Calculated properties

H-passivated Si(001)-2×1, band of the rock of SiH2 bonded to two Si (the higher in wavenumber of 2 such; one mode per cell) at the reacting site before the step H* + H* → H2(g) (with one atom from each of two neighbouring top atoms that aren't dimerised (SiH-H and SiH-H); each site atom also has an outer H), 2.4 nm² cell by DFT (PBEsol) (remark: not checked against measurements; less sure, as it couples to atoms that were held) -> IIR per cell (E ⊥ surface) 0.1 km/mol
(101)-oriented alpha-cristobalite SiO₂ with 4.9 Q3 Si-OH surface sites per nm², band of the C-H stretch of CH bonded to two C and Hf (5 modes per cell) at the reacting site after the step O-Hf(C5H5)(NMe2)2* → O-HfH(C5H5)(NMe2)* + MeN=CH2 (earlier: HfCp(NMe2)3 binds at O-H and loses NMe2 as HNMe2), 1.6 nm² cell by rev-vdW-DF2 (remark: not checked against measurements; the product may have lower forms) -> IIR per cell (E ⊥ surface) 2.1 km/mol
β-Si3N4(0001) with 6.0 NH2 and 6.0 NH per nm², band of the N-H stretch of NH bonded to two Si (one mode per cell) at the reacting site before the step N-HfCl3* + NH3 → N-HfCl2(NH2)* + HCl (earlier: HfCl4 binds at N-H and loses Cl as HCl), 1.5 nm² cell by DFT (PBEsol) (remark: not checked against measurements; rough, from few k-points) -> infrared intensity per cell, sum of the two in-plane polarizations 82 km/mol